H-transfer step from adsorbed H2O2 to the Co(0001) surface, H2O2* → OOH* + H* by rev-vdW-DF2 (remark: this method missed its lab check; only an estimate, as no saddle converged; a reactant or product has no intact minimum; further bonds break past the saddle) -> E_TS − E_IS, with the adsorbed reactant as initial state 0.72 eV, E_a,app (from the gas-phase reactant) 0.15 eV
B2Ti (P6/mmm), C bound to the B vacancy, C next to 3 B by DFT (r2SCAN) -> ħω_min of the three C normal modes (frozen host) 62 meV, C vibrational energy ħω (middle of three modes, frozen host lattice) 82 meV, vibrational quantum hν of C in a rigid host (stiffest of three modes) 82 meV
orthorhombic HfO2(100) on amorphous SiO2, Hf atom (bonded to 1 H at 1.95 Å and 7 O at 2.02 to 2.35 Å; bonded to the added H; 1.0 Å into the orthorhombic HfO2 from the interface) at interstitial H (charge -1; 1.1 Å into the orthorhombic HfO2 from the interface) in a stack by r²SCAN ΔSCF on HSE06 geometries (remark: atoms' shifts narrowly missed their lab check; one small model of the interface; the frozen core made Hf's shifts 21% too large in test molecules) -> Hf 4f core-level shift (CLS) referenced to the same atom in the defect-free cell -0.67 eV
the gas-phase protolysis HfH3(CH3O) + H2 → HfH4 + CH3OH by PW6B95-D3(BJ)//ωB97X-D3(BJ) (remark: the same calculation in ωB97M-V missed its lab check on transition metals' reaction enthalpies) -> molar reaction enthalpy Δ_rH at T = 298 K 218.2 kJ mol⁻¹
Ru replacing Si at the coincidence-lattice interface between Si-terminated CoSi2(111) and N-terminated TaN(0001) in the WC structure, one solute atom per 0.86 nm², matched at 7:12 surface cells, rotated by 10.9°, TaN strained by -2.2% and -2.2% by DFT (PBEsol) (remark: not checked against measurements; an idealized interface, with no sites tried inside the TaN; a lower structure may exist; the clean interface may be only metastable) -> min E_seg vs. substitutional solute in bulk CoSi2 (E_seg < 0: segregation favored) -0.58 eV
bare Ni(111), ordered monolayer of the phosphonic acid C11H25O4P (R-PO(OH)2 → RPO3H* + ½ H2, R = 11-hydroxyundecyl), 4.81 molecules per nm², 1 per cell by r²SCAN+rVV10 on rev-vdW-DF2 geometries (remark: not checked against measurements; uncertain by about 0.2 μB) -> change in the ferromagnetic slab's spin magnetic moment on monolayer formation 0.1 μB per molecule
α-cristobalite SiO2(101) with a single-silanol density of 4.9 nm⁻², reaction O-SiH3* + MeOH → O-SiH2(OMe)* + H2 (co-reactant's ligand exchange; following O-H* + SiH3(NiPr2) → O-SiH3* + HNiPr2; the grafted Si is bonded to one O of the surface), 1.63 nm² cell by r²SCAN+rVV10 -> highest occupied level of the slab relative to the vacuum level before the reaction -8.12 eV, E_LUMO − E_vac of the slab before reaction -1.52 eV, change in the slab's outward dipole per supercell on going from the initial surface to the saddle point 0.21 e Å
amorphous InGaZnO4 slab bearing 6.9 OH per square nanometer of surface, band of the O-H stretch of hydrogen-bonded OH bonded to Ga and In (the lower in wavenumber of 2 such; one mode per cell) at the reacting site after the step O-H* + WF6 → O-WF5* + HF, 1.2 nm² cell by r²SCAN+rVV10 (remark: one small patch, and a learned potential made the glass; the product may have lower forms) -> average bond length for the stretching mode 0.988 angstrom, Cartesian harmonic force constant k coupling the two atoms along their bond 37.6 eV/Å², H···O H-bond distance 1.75 angstrom
Sc-N bond-breaking step in wet etching of ScN (modeled by the Sc(OH)F(H2O)-NHSc(OH)2(H2O) cluster) by liquid water, 3 further explicit waters, in pure water, hydrolysis by B3LYP-D4/C-PCM (remark: this method missed its lab check; the metal has fewer neighbors than in many solids, so may react far more easily than its film; the metal may hold too few waters; ωB97M-V's barriers on metals are below measured ones; forms with a further bridge, which can be much lower, were left out) -> ΔG at 25 °C from the lower to the upper of the two points defining the ωB97M-V barrier 54.1 kJ mol⁻¹
amorphous Ga-Zn mixed oxide with a molar Ga-to-Zn ratio of 1:1, O atom (bonded to 2 Ga and 1 Zn; 2.59 Å from the defect) at an O vacancy (charge 0; the missing O was bonded to 2 Ga and 1 Zn; nearest metals Ga at 1.4 Å, Zn at 1.8 Å, Ga at 2.0 Å, Zn at 3.1 Å and Zn at 3.2 Å) by LAK on r²SCAN geometries (remark: such values missed their lab check; a learned potential made the glass) -> C_Q (e²qQ/h) of ¹⁷O 4.47 MHz
third saddle point along the reaction coordinate for Si–O cleavage by OH⁻ in water (SiO2 modeled as a Si(OH)F2-OSiH3 cluster), 6 further explicit waters, etchant at 1 mol/L, associative path; at this point: Si-O breaks by B3LYP-D4/C-PCM -> Si-O bond distance (bond to the leaving group) 2.629 angstrom, magnitude of the imaginary vibrational frequency 106 1/cm
gas-phase oxygen transfer Pt(acac)2 + N2O → PtO(acac)2 + N2, acac: acetylacetonate by r²SCAN-D4//ωB97X-D3(BJ) (remark: the same calculation in ωB97M-V missed its lab check on activation energies; a far lower saddle may exist) -> enthalpy of the singlet transition state relative to the separated reactants at 298 K 171.9 kJ mol⁻¹
β-Si3N4(0001) covered with NH2 (6.0 nm⁻²) and NH (6.0 nm⁻²), band of the Si-N stretch of NH2 bonded to Si (mixed with the motion of the slab's own bonds; 5 modes per cell) at the reacting site before the step Ru(dmbd)(CO)3 → Ru(dmbd)(CO)2* + CO (dmbd = 2,3-dimethylbutadiene), 1.5 nm² cell by DFT (PBEsol) (remark: such values missed their lab check in r2SCAN+rVV10) -> ω_harm (intensity-weighted mean) 824 1/cm
amorphous Ga-Zn mixed oxide with a molar Ga-to-Zn ratio of 2:1, O atom (bonded to 2 Ga and 1 Zn; 2.90 Å from the defect) at an O vacancy (charge +2; the missing O was bonded to 2 Ga and 1 Zn; nearest metals Ga at 2.1 Å, Zn at 2.1 Å, Ga at 2.5 Å, Zn at 2.8 Å and Ga at 3.1 Å) by LAK on r²SCAN geometries (remark: such values missed their lab check; a learned potential made the glass; includes a lasting rearrangement of the glass) -> C_Q (e²qQ/h) of ¹⁷O 3.83 MHz
gaseous Ni(OH)(dmamp), name: (1-dimethylamino-2-methyl-2-propoxo)(hydroxo)nickel by ωB97X-D3(BJ) -> zero-point energy 5.866 eV
diamond cubic Si (Fd-3m), C on Si's site next to Zn on Si's site, in its lowest form at each charge by hybrid DFT (HSE06) -> trace of the relaxation volume tensor for q = -2, E_F at the VBM -22.4 Å³, relaxation volume (charge state -2, electron reservoir at the CBM) -16.7 Å³, rate of change of the formation energy with equibiaxial tensile strain in (001), charge -2, Fermi level at the top of the valence band 172 meV/%, strain derivative of the defect formation energy for uniaxial stress along [110] (tensile strain positive), charge state -2, E_F at the VBM, minimum over defect orientations 72 meV/%, maximum strain derivative of the defect formation energy over orientations, uniaxial tension along [110], charge state -2, Fermi level at the VBM 89 meV/%
Co atom inserted into amorphous Al3O3N, charge +1, mean over cells by r²SCAN+rVV10 on r²SCAN geometries (remark: not checked against measurements; a learned potential made the glass; a lower path may be missing) -> migration barrier over 10 Å from the lowest-energy site 2.30 eV
XeF2 adsorbed on bare wurtzite ZnO(10-10), coverage 0.75 per nm², intact by rev-vdW-DF2//r²SCAN+rVV10 (remark: not checked against measurements; at best metastable, as a reacted form is lower in r2SCAN+rVV10) -> E_ad (negative values indicate attraction to the surface) -0.70 eV
4H-SiC(0001), with one OH on each top Si atom, band of the antisymmetric Mo-O stretch of O bonded to Mo (mixed with the Si-O stretch of O bonded to Mo and Si; one mode per cell) at the reacting site after the step O-H* + MoO2Cl2 → O-MoO2Cl* + HCl, 1.0 nm² cell by DFT (PBEsol) (remark: an idealized termination; the product may have lower forms) -> average bond length for the stretching mode 1.687 angstrom
Ti (P63/mmc), substitutional Ni by DFT (r2SCAN) (remark: not checked against measurements) -> Ni defect formation energy (reference: elemental bulk Ni) 0.04 eV
MgO(100) (clean surface), O atom (bonded to C and Ti, and to Mg of the surface; one of 4 alike) of intact adsorbed Ti(OiPr)4, coverage 0.57 per nm² by PBEsol ΔSCF on r²SCAN+rVV10 geometries (remark: not checked against measurements) -> O 1s core-level shift (CLS) vs. O bonded to C and Ti in gas-phase Ti(OiPr)4 -0.87 eV
a free-standing (100) film of 6 cation layers cut from antipolar orthorhombic (Pbca) Hf0.5Zr0.5O2, indexed on a 10.0 × 5.2 × 5.1 Å cell, Hf and Zr in alternate planes, with 1 × (3 O replaced by 2 N) on each face per 27 Å² cell by r²SCAN on r²SCAN+rVV10 geometries (remark: not checked against measurements) -> surface formation energy (mean of both faces, relative to the crystal and free NH3 and H2O at 0 K) 5.04 J/m², relative energy (references: monoclinic P21/c bulk, free NH3 and free H2O, 0 K) 1432.4 meV per cation, relative energy of the parent bulk polymorph, referenced to bulk monoclinic P21/c 40.9 meV per cation, abs(E_vac(top face) − E_vac(bottom face)) 1.36 eV
reaction Ir(MeCp)(chd)* + O* → Ir(cyclo[CH2CHCHCHCHCH])(MeCp)* + OH* on Ir(211) precovered with 7.7 O per nm², 1.82 nm² cell, chd: 1,3-cyclohexadiene by rev-vdW-DF2 (remark: the barrier may be far too high, as the path may not begin at the reactant's lowest pose) -> carbon-hydrogen distance in the activated complex (bond being broken) 1.35 angstrom, H-O bond length in the transition state (forming bond) 1.51 angstrom, ν_imag of the transition state (magnitude, slab frozen) 996 1/cm, Q_ads^TS (Bader, net) -0.23 e, ZPE correction to E_a,fwd -0.13 eV
monoclinic O2Zr, Ti-O pair (Ti_Zr–O_i), charge +1, C1 symmetry, local vibrational mode: the only one, mainly a stretch of O-O by DFT (r2SCAN) (remark: its lab check passed, but had no case like this) -> ω_harm 987 1/cm, harmonic wavenumber after ¹⁶O → ¹⁸O isotopic substitution of the defect's oxygen 961 1/cm, harmonic wavenumber after ¹⁶O → ¹⁸O isotope substitution at an O site 1.38 Å from the defect O atom 958 1/cm
amorphous In-Zn mixed oxide with a molar In-to-Zn ratio of 2:1, O atom (bonded to 2 In and 1 Zn; to 2 In and 2 Zn without the defect; 3.00 Å from the defect) at interstitial H (charge -1; as H on metal; nearest metals Zn at 1.7 Å, In at 1.9 Å, Zn at 2.8 Å, Zn at 3.0 Å and Zn at 3.4 Å) by DFT (r2SCAN) (remark: such values missed their lab check; a learned potential made the glass; usually not the lowest form at this charge; includes a lasting rearrangement of the glass) -> C_Q (e²qQ/h) of ¹⁷O 2.76 MHz, asymmetry η_Q of the quadrupole coupling tensor 0.74
bare (111)-oriented silver surface, ordered monolayer of the phosphonic acid C6H7O3P (R-PO(OH)2 → RPO3H* + ½ H2, R = phenyl), 4.63 molecules per nm², 2 per cell by rev-vdW-DF2 (remark: this kind of calculation missed its lab check; such changes were mostly too negative) -> ΔWF upon coating -0.82 eV
the reaction CHNH2* → CNH2* + H* on Mo/Si-terminated tetragonal MoSi2(110) by r²SCAN+rVV10//rev-vdW-DF2 (remark: not checked against measurements) -> reaction energy relative to isolated adsorbed species, without coadsorbate interactions -0.32 eV
monoclinic HfO2, Mg-N pair (Mg_Hf–N_O), charge 0, spin 1/2, on the O site with 3 Hf at a mean 2.08 Å, about C1 symmetry, nucleus: O with 3 Hf at 2.03 to 2.12 Å, 2.63 Å from the atom with the most spin by hybrid DFT (HSE06) -> ¹⁷O isotropic hyperfine coupling constant -14.1 MHz, anisotropic ¹⁷O hyperfine coupling constant b (A∥ = a + 2b) -6.27 MHz, ¹⁷O quadrupolar coupling constant C_Q -0.70 MHz, asymmetry of the EFG tensor 0.76, site spin magnetisation (Voronoi-cell integration) 0.036 electrons, s-orbital spin population in the atom's PAW sphere 0.002 electrons
CHNC* → CH* + CN* on Co/Si-terminated CoSi2(110) by rev-vdW-DF2 (remark: this method missed its lab check) -> E_TS − E_IS, with the adsorbed reactant as initial state 1.19 eV
polar orthorhombic (Pca21) Hf0.5Zr0.5O2 with Mg on 6.25% of the cation sites and compensating vacancies on 3.12% of the O sites, (001) film at -2% biaxial strain, one quasi-random Hf15Zr15Mg2O62 cell, uniform polarization reversal through the tetragonal structure by r²SCAN+rVV10 (remark: this method missed its lab check; real films switch at far lower fields) -> E_c,int from the path's maximum slope, forward direction 8.1 MV/cm, intrinsic coercive field for backward switching, from the steepest slope of the energy path 7.5 MV/cm
F on O's site in amorphous In-Ga-Zn oxide (In:Ga:Zn = 1:3:6), at an O site originally bonded to Ga at 1.87 Å, Zn at 1.97 Å, Zn at 2.05 Å, Zn at 2.05 Å by DD-PBE0 (remark: a learned potential made the glass; not checked against measurements; one site in one model; includes a lasting rearrangement of the glass) -> Fermi level, counted upwards from the conduction band minimum, at which the ion takes two electrons and parts into a neutral O vacancy and a distant ion (charge +1) 0.06 eV
OH-terminated α-Al2O3(0001) with a bridging-OH coverage of 15.3 per nm², reaction O-H* + O-SiH(NMe2)2* → (O)2SiH(NMe2)* + HNMe2 (later ligand exchange; following O-H* + SiH(NMe2)3 → O-SiH(NMe2)2* + HNMe2; the grafted Si is bonded to one O of the surface), 1.37 nm² cell by HSE06-D3(BJ)//r²SCAN+rVV10 (remark: not checked against measurements) -> best-site reaction energy, products separated 0.16 eV